{"compound": "γ-GaSe", "space_group": "R3m", "method": "MACE-MPA-0+D3(BJ) (machine-learned potential)", "lowest zone-centre optic mode frequency (negative when imaginary) [cm⁻¹]": 57.88}
{"compound": "Ba3TiO5", "space_group": "I4/mcm", "method": "rigid-ion Morse (force field)", "lowest zone-centre optic mode frequency (negative when imaginary) [cm⁻¹]": 61.98}
{"compound": "Cs2TaNbO6", "space_group": "Pmm2", "method": "SevenNet-l3i5 (machine-learned potential)", "lowest zone-centre optic mode frequency (negative when imaginary) [cm⁻¹]": 50.11}
{"compound": "ordered Mg0.5Zn0.5F2", "space_group": "Cmmm", "system": "-0.8% strain applied along the [010] axis", "method": "PET-MAD-S 1.6 (machine-learned potential)", "lowest zone-centre optic mode frequency (negative when imaginary) [cm⁻¹]": 76.38}
{"compound": "stannite Cu2ZnSiS4", "space_group": "I-42m", "method": "MACE-MPA-0 (machine-learned potential)", "lowest zone-centre optic mode frequency (negative when imaginary) [cm⁻¹]": 79.86}
{"compound": "Na3TaSe4", "space_group": "I-43m", "method": "DFT-PBE", "lowest zone-centre optic mode frequency (negative when imaginary) [cm⁻¹]": 55.66, "ε∞ (isotropic average)": 5.590, "long-wavelength index of refraction (isotropic average)": 2.364, "refractive index difference ne − no": 0.000}
{"compound": "Ge2SiC", "space_group": "P-6m2", "system": "pressure: 1.5 GPa", "method": "DFT (LDA)", "lowest zone-centre optic mode frequency (negative when imaginary) [cm⁻¹]": -217.2}
{"compound": "LiInO2", "space_group": "I41/amd", "system": "-3.6% biaxial strain in the (001) plane, other dimensions held", "method": "PET-MAD-S 1.6 (machine-learned potential)", "lowest zone-centre optic mode frequency (negative when imaginary) [cm⁻¹]": 115.8}
{"compound": "ditantalum silicide (Ta2Si)", "space_group": "I4/mcm", "method": "DFT (LDA)", "lowest zone-centre optic mode frequency (negative when imaginary) [cm⁻¹]": 110.8}
{"compound": "CaZn3O4", "space_group": "Amm2", "method": "rigid-ion Morse (force field)", "lowest zone-centre optic mode frequency (negative when imaginary) [cm⁻¹]": 40.83}
{"compound": "ordered IrNiSi0.5Ge1.5", "space_group": "Pm", "method": "PET-OMat-S (machine-learned potential)", "lowest zone-centre optic mode frequency (negative when imaginary) [cm⁻¹]": 92.79}
{"compound": "TaMo2", "space_group": "P-3m1", "method": "DFT-PBEsol", "lowest zone-centre optic mode frequency (negative when imaginary) [cm⁻¹]": 166.9}
{"compound": "ordered Sc0.5In0.5N", "space_group": "P4/mmm", "system": "+0.5% strain applied along the [110] axis", "method": "PET-MAD-S 1.6 (machine-learned potential)", "lowest zone-centre optic mode frequency (negative when imaginary) [cm⁻¹]": 166.3}
{"compound": "delafossite CuInO2", "space_group": "R-3m", "system": "+0.75% biaxial strain in the (0001) plane", "method": "DFT-PBE", "lowest zone-centre optic mode frequency (negative when imaginary) [cm⁻¹]": 121.7}
{"compound": "ordered Zr0.5Ti0.5O2", "space_group": "I-4m2", "system": "-1.5% strain applied along the [001] axis", "method": "DFT-PBE", "lowest zone-centre optic mode frequency (negative when imaginary) [cm⁻¹]": -179.9}
{"compound": "Ba2SnPbO6", "space_group": "Fm-3m", "system": "+1% (001) biaxial strain", "method": "DFT-PBE", "lowest zone-centre optic mode frequency (negative when imaginary) [cm⁻¹]": -138.3}
{"compound": "cubic cobalt(II,III) oxide", "system": "+3% (001) biaxial strain", "method": "DFT-PBE", "remark": "doubtful", "lowest zone-centre optic mode frequency (negative when imaginary) [cm⁻¹]": 125.4}
{"compound": "Mn6AgZnN2", "space_group": "P4/mmm", "method": "MACE-MPA-0 (machine-learned potential)", "lowest zone-centre optic mode frequency (negative when imaginary) [cm⁻¹]": 107.8}
{"compound": "sodium indate (NaInO2)", "space_group": "R-3m", "method": "MACE-MPA-0 (machine-learned potential)", "lowest zone-centre optic mode frequency (negative when imaginary) [cm⁻¹]": -102.2}
{"compound": "ordered Ga0.4Al0.6P0.6As0.4", "space_group": "Cm", "method": "GFN1-xTB (tight binding)", "lowest zone-centre optic mode frequency (negative when imaginary) [cm⁻¹]": 61.81}
{"compound": "NiAs-type PtSn", "space_group": "P63/mmc", "method": "PET-OMAD-S (machine-learned potential)", "lowest zone-centre optic mode frequency (negative when imaginary) [cm⁻¹]": 79.42}
{"compound": "In2GaNAs2", "space_group": "Imm2", "method": "PET-MAD-S 1.6 (machine-learned potential)", "lowest zone-centre optic mode frequency (negative when imaginary) [cm⁻¹]": 48.00}
{"compound": "ordered NaTa0.5Nb0.5O3", "space_group": "R3", "system": "+1.5% (0001) biaxial strain", "method": "PET-OMat-S (machine-learned potential)", "lowest zone-centre optic mode frequency (negative when imaginary) [cm⁻¹]": 132.4}
{"compound": "ordered Sn0.5Si0.5O2", "space_group": "Cmmm", "system": "-1% (010) biaxial strain", "method": "SevenNet-l3i5 (machine-learned potential)", "lowest zone-centre optic mode frequency (negative when imaginary) [cm⁻¹]": 125.0}